Calculated properties

- In₄NP₂As (010) [Cm], 6.0 Å film: r2SCAN+rVV10 ionization energy 5.26 eV
- MgCd2S2Se [Imm2], (100) surface, 10.4 Å film: r2SCAN+SOC ionization energy 6.28 eV
- Ag₂HgGeSe₄ (100) [I4̄2m], 8.8 Å film: DFT-HSE06 ionization energy 6.19 eV
- ordered CaS₀.₈Se₀.₂ (010) [C2/m], 4.0 Å film: DFT-r2SCAN ionization energy 5.11 eV
- zinc-blende InP [F-43m], (110) surface, 6.2 Å film: WC ionization energy 5.21 eV; vs experiment: ionisation energy 5.68 eV (single crystal, (110) face, photoelectric threshold)
- HfTeSe₄ [P2/m], nanosheet, 1 layer: LAK ionization energy 5.67 eV
- Hf₃S₃Se₂Te [R3], nanosheet, 2 layers: HSE06+D3 (remark: doubtful) ionization energy 5.90 eV
- CdHg₂SeTe₂ (100) [Imm2], 11.3 Å film: DFT-HSE06 ionization energy 5.51 eV
- Cs₂HOCl (010) [P2₁/m], 9.3 Å film: DFT-PBEsol ionization energy 4.66 eV
- Ba4AsSe2 [Cmcm], (110) surface, 8.7 Å film: DFT (LDA) ionization energy 0.90 eV
- Ca₂Pd (101̄0) [P6̄2m], 6.8 Å film: DFT-HSE06 (remark: doubtful: this k-mesh is coarse for a metal) ionization energy 2.87 eV
- ordered InTe₀.₅S₀.₅ (110) [Pmn2₁], 15.6 Å film: DFT-HSE06 ionization energy 5.29 eV
- PtSSe [C2/m], nanosheet, 4 layers: BEEF-vdW ionization energy 5.59 eV
- GaAlBAs3 [Cm], (010) surface, 5.6 Å film: DFT-PBEsol ionization energy 5.12 eV
- LiYS₂ (001) [I4₁/amd], 11.0 Å film: DFT-HSE06 ionization energy 5.47 eV
- CaMgGe (100) [Pnma], 11.1 Å film: HSE03+SOC ionization energy 2.13 eV
- CdSiSb2 [I-42d], (110) surface, 9.0 Å film: DFT-r2SCAN ionization energy 4.88 eV
- MgV₂Cl₆ [C2/m], nanosheet, 2 layers: DFT (LDA) (remark: not the ground state) ionization energy 4.62 eV
- MgSn4ZnO6, neutral Sn vacancy (site 1 of 4) in a sheet, 36-atom cell: r2SCAN+D3(BJ) (remark: doubtful) ionization energy 5.28 eV
- ZnAlPS (112̄0) [R3m], 9.6 Å film: DFT (LDA) ionization energy 6.00 eV
- Cd₃S₂Te (112̄0) [P3m1], 6.4 Å film: vdW-DF-cx ionization energy 5.63 eV
- InGaNAs (112̄0) [R3m], 3.7 Å film: DFT-HSE06 ionization energy 5.73 eV
- Sr3AsSb [Pmmn], (100) surface, 7.1 Å film: DFT-r2SCAN ionization energy 3.87 eV
- ordered In₀.₂₅Ga₀.₇₅Se, nanosheet: DFT-r2SCAN (remark: doubtful) ionization energy 6.14 eV
- CaHgBr₂ (112̄0) [R3̄m], 4.1 Å film: DFT-r2SCAN ionization energy 5.82 eV
- ordered ZnS₀.₂Te₀.₈ (100) [Imm2], 4.2 Å film: DFT-r2SCAN ionization energy 5.77 eV
- RbCl₃ (100) [P1̄], 22.0 Å film: DFT-HSE06 ionization energy 7.67 eV
- BaIn₂Te₄ (101) [P4/nbm], 10.9 Å film: DFT (LDA) ionization energy 5.29 eV
- BiVO₄ (bismuth orthovanadate) [Pbcn], (010) surface plane, 17.8 Å film: rMS-RPBEl ionization energy 7.36 eV
- Sr₂NbN₃ (001) [C2/c], 12.5 Å film: sX-LDA ionization energy 4.64 eV
- AsP [P2₁/m], nanosheet, 3 layers: r2SCAN+D4 ionization energy 5.19 eV
- CaZrO₃ (calcium zirconium trioxide), thin (010)-oriented layer, about 10 Å thick (on the ordered crystal's own axes), with Sr for the outermost Ca: DFT-HSE06 ionization energy 3.17 eV